First-principles data

Q: What does r2SCAN+rVV10 give for the reaction N-[C6H12BO2]* + HfCl4 → N-HfCl3* + [C6H12BO2]Cl at a full inhibitor layer of pinacolborane (bound by HBpin + H* → BC6H12O2* + H2; 1.7 per nm²), less one molecule per cell, on a-Si3N4 with 4.3 NH2/nm² and 4.3 NH/nm² (1.16 nm² of surface per supercell) (remark: one patch of a glass that a learned potential made; the slab has a lower form)?
A: The reacting B-Cl distance at the transition state is 1.83 Å, the reacting Hf-N distance at the transition state is 2.16 Å, the reacting B-N distance at the transition state is 2.27 Å and the reacting Hf-Cl distance at the transition state is 3.48 Å.